At the DFT-r2SCAN level, Ca2Rh2In7Sn (space group P1) (close pair) (remark: doubtful) shows a pair binding energy (negative = bound) of 0.281 eV. According to DFT-PBEsol, triclinic Pb7Na2Cs6Sb (space group P1) (short dopant–dopant distance) (remark: doubtful) has a pair binding energy (negative = bound) of -0.031 eV. According to HISS, triclinic Al3GaB4CN7 (space group P1) (intermediate pair) (remark: doubtful: it includes the strain energy of another functional's geometry) has a pair binding energy (negative = bound) of -4.864 eV. According to DFT-r2SCAN, triclinic Li9Cs6S2Br13 (space group P1) (intermediate pair) has a pair binding energy (negative = bound) of -1.738 eV. According to DFT-PBEsol, triclinic Ti2Hf2Pb4SeO11 (space group P1) (short dopant–dopant distance) (remark: doubtful: two programs disagree under PBEsol) has a pair binding energy (negative = bound) of -1.149 eV. At the CHGNet 0.3.0 (machine-learned potential) level, monoclinic Al4Ta2Ti8C5Cl (space group Pm) (short dopant–dopant distance) shows a pair binding energy (negative = bound) of -0.160 eV. At the DFT-PBEsol level, Li5C9PO10 (space group Cm) (middle pair) shows a pair binding energy (negative = bound) of -1.442 eV. According to Stillinger-Weber (force field), monoclinic Zn3Cd4SeS6 (space group C2) (intermediate pair) has a pair binding energy (negative = bound) of -0.004 eV. According to PBEsol+D3(BJ), triclinic Al6Ga9P3As10Te2 (space group P1) (short dopant–dopant distance) (remark: doubtful: it includes the strain energy of another functional's geometry) has a pair binding energy (negative = bound) of 0.083 eV. At the DFT-HSE06 level, orthorhombic PbMo7Nb4Ti4 (space group Cmmm) (intermediate pair) (remark: doubtful: it includes the strain energy of another functional's geometry) shows a pair binding energy (negative = bound) of 0.083 eV. At the DFT-r2SCAN level, triclinic Sn7LiRh4 (space group P1) (intermediate pair) (remark: doubtful: the cell, or its vacuum, may be too small for this result) shows a pair binding energy (negative = bound) of 0.109 eV. At the DFT-HSE06 level, rhombohedral HgCd5SbSe5 (space group R3) (long dopant–dopant distance) (remark: doubtful: it includes the strain energy of another functional's geometry) shows a pair binding energy (negative = bound) of -0.011 eV. At the SevenNet-l3i5 (machine-learned potential) level, AlPd11Sn4 (space group Amm2) (close pair) shows a pair binding energy (negative = bound) of 0.226 eV. At the SevenNet-0 (machine-learned potential) level, monoclinic BiPt8PdSc2 (space group Cm) (short dopant–dopant distance) shows a pair binding energy (negative = bound) of -0.160 eV. At the r2SCAN+SOC level, PtAu5Zn2 (space group R-3m) (far pair) (remark: doubtful: it includes the strain energy of another functional's geometry) shows a pair binding energy (negative = bound) of -0.177 eV. According to PET-OMAD-S (machine-learned potential), triclinic Au2Ni10SrB6 (space group P1) (long dopant–dopant distance) has a pair binding energy (negative = bound) of 0.084 eV. At the DFT-HSE06 level, Hf7TiZn2Ge2C4 (space group P3m1) (middle pair) (remark: doubtful: it includes the strain energy of another functional's geometry) shows a pair binding energy (negative = bound) of -0.015 eV. According to DFT-HSE06, triclinic In2Ag4B2PSe7 (space group P1) (intermediate pair) (remark: doubtful: it includes the strain energy of another functional's geometry) has a pair binding energy (negative = bound) of -0.465 eV. According to DFT-r2SCAN, tetragonal W8Ge2GaSi13 (space group I4mm) (short dopant–dopant distance) (remark: doubtful: the reference from which the result counts may be unsound) has a pair binding energy (negative = bound) of 0.145 eV. According to PET-OMAD-S (machine-learned potential), triclinic Ga8PGeAs5Sb (space group P1) (long dopant–dopant distance) has a pair binding energy (negative = bound) of 0.077 eV. At the optB86b-vdW level, monoclinic Mg7NaC12 (space group C2/m) (short dopant–dopant distance) (remark: doubtful: it includes the strain energy of another functional's geometry) shows a pair binding energy (negative = bound) of -0.012 eV. At the HISS level, monoclinic Zn2Al13Ga9Sr6 (space group C2) (intermediate pair) (remark: doubtful: it includes the strain energy of another functional's geometry) shows a pair binding energy (negative = bound) of 0.088 eV. According to DFT-HSE06, monoclinic MoHf10Ge5 (space group Pm) (intermediate pair) (remark: doubtful: it includes the strain energy of another functional's geometry) has a pair binding energy (negative = bound) of 0.324 eV. At the HISS level, orthorhombic Ag9Au2Pt16 (space group Imm2) (short dopant–dopant distance) (remark: doubtful: it includes the strain energy of another functional's geometry) shows a pair binding energy (negative = bound) of 0.039 eV. At the PET-OMat-S (machine-learned potential) level, Zr7SnNb2C4N6 (space group Cm) (far pair) shows a pair binding energy (negative = bound) of -0.013 eV. At the r2SCAN+D4 level, hexagonal In7CdSe8 (space group P-6m2) (short dopant–dopant distance) (remark: doubtful) shows a pair binding energy (negative = bound) of -0.615 eV. At the DFT-HSE06 level, LiHg11Se6Te6 (space group Cm) (close pair) (remark: doubtful: it includes the strain energy of another functional's geometry) shows a pair binding energy (negative = bound) of 0.267 eV. According to DFT-r2SCAN, orthorhombic Rh2NiFe7Ta2 (space group Cmm2) (short dopant–dopant distance) (remark: doubtful) has a pair binding energy (negative = bound) of 0.028 eV. At the r2SCAN+D3(BJ) level, Mg6W3O14N (space group Cm) (close pair) (remark: doubtful: it includes the strain energy of another functional's geometry) shows a pair binding energy (negative = bound) of -2.307 eV. At the DFT-PBEsol level, rhombohedral CdZn11S2Se10 (space group R3) (long dopant–dopant distance) (remark: doubtful: the reference from which the result counts may be unsound) shows a pair binding energy (negative = bound) of 0.044 eV. According to r2SCAN+SOC, rhombohedral Nb16Y2C9 (space group R3m) (long dopant–dopant distance) (remark: doubtful: it includes the strain energy of another functional's geometry) has a pair binding energy (negative = bound) of -0.157 eV. According to DFT-HSE06, monoclinic Pd7NiY2P4 (space group C2) (intermediate pair) (remark: doubtful: it includes the strain energy of another functional's geometry) has a pair binding energy (negative = bound) of 0.094 eV.